Simulation summary

Calculations on orthorhombic HfO<sub>2</sub> (Pbcn, nonpolar) with cation substitution levels of 6.25% Gd and 3.12% Ti and a compensating O-site vacancy fraction of 1.56% (stress-free, one quasi-random Hf29Gd2TiO63 cell) with r2SCAN+rVV10 yield a mean Bader net atomic charge on gadolinium of 2.22 e, a mean Bader net atomic charge on hafnium of 2.73 e, a mean Bader net atomic charge on titanium of 2.38 e and a mean Bader net atomic charge on oxygen of -1.36 e. Calculations on the bound B–vacancy pair, with the vacancy on the Al site, in cubic Ni<sub>3</sub>Al [Pm-3m] with DFT-r2SCAN (remark: not checked against measurements; run without spin, though r2SCAN would give the crystal moments) yield a log₁₀(N<sub>vac</sub>/N<sub>host</sub>) for a trapped B fraction of 0.5 at T = 100 °C of -9.7, a log₁₀(N<sub>vac</sub>/N<sub>host</sub>) for a trapped B fraction of 0.5 at T = 400 °C of -6.4 and a log₁₀(N<sub>vac</sub>/N<sub>host</sub>) for a trapped B fraction of 0.5 at T = 800 °C of -5.0. With rev-vdW-DF2//r2SCAN+rVV10, we obtain for N/Mo(110) with 3.6 N atoms nm⁻² adsorbed on the originally clean surface (0.84 nm² cell) (remark: r2SCAN+rVV10 missed its lab check on level shifts) a work function Φ of 5.18 eV and a work function change relative to the unmodified surface of 0.40 eV. Calculations on In+Nb co-substituted Hf<sub>0.5</sub>Zr<sub>0.5</sub>O<sub>2</sub> with the tetragonal P42/nmc structure (cation-site fractions: 12.5% In, 12.5% Nb) (stress-free, one quasi-random Hf12Zr12In4Nb4O64 cell) with r2SCAN+rVV10 yield a cell volume normalized per cation site of 33.61 Å^3. Calculations on the reaction CHO2* → H* + CO2 at a full inhibitor layer of HCOOH (bound by HCOOH → CHO2* + ½ H2; 7.4 per nm²) on clean tungsten (110) surface (1.48 nm² cell) with transition-state theory on rev-vdW-DF2//r2SCAN+rVV10 (remark: r2SCAN+rVV10 missed its lab check on layers' densities and losses; a higher saddle may lie on the way) yield an Arrhenius activation energy for the forward reaction (250 °C) of 1.39 eV, a log10 of the first-order rate constant of the forward reaction in s⁻¹ at 250 °C of 0.4 and a decadic logarithm of the reverse reaction rate constant, k in s⁻¹, at 250 °C of 3.8. Calculations on the process e⁻ + Cd(OH)<sub>2</sub> → Cd(OH)⁻ + OH (DEA, gas phase) with ωB97M-V//ωB97X-D3(BJ) (remark: not checked against measurements) yield an E<sub>th</sub> (thermochemical, 0 K) of 1.79 eV. Calculations on an O atom (bonded to 1 In, 1 Ga and 1 Zn; 2.77 Å from the defect) at interstitial H (charge -1; as H on metal; nearest metals In at 1.7 Å, Ga at 2.9 Å, In at 2.9 Å, Ga at 3.4 Å and Ga at 3.5 Å) in low-density a-InGaZnO<sub>4</sub> model with ρ = 5.53 g·cm⁻³ with DFT-r2SCAN (remark: such values missed their lab check; a learned potential made the glass; usually not the lowest form at this charge; includes a lasting rearrangement of the glass) yield a ¹⁷O NMR quadrupolar coupling parameter C_Q of 4.92 MHz and a quadrupolar asymmetry parameter η<sub>Q</sub> of 0.85. Calculations on (2,4-dimethylpentadienyl)(ethylcyclopentadienyl)ruthenium adsorbed on a full inhibitor layer of (dimethylamino)trimethylsilane (bound by SiMe3(NMe2) + H* → SiC3H9* + C2H7N; 0.7 per nm²) on methylated a-SiO<sub>2</sub> representing SiOCH, with surface densities of 2.8 nm⁻² for Si-CH<sub>3</sub> and 1.4 nm⁻² for OH (1.45 nm² cell) with r2SCAN+rVV10 (remark: one patch of a glass that a learned potential made; the slab may have a lower form) yield a shortest Ru–H distance between the molecule and the surface (Ru in the molecule, H in the surface) of 3.08 Å, a h(Ru) of the precursor above the uppermost heavy atom of the unperturbed layer of 0.2 Å and a net Bader charge on the adsorbed molecule of 0.02 e.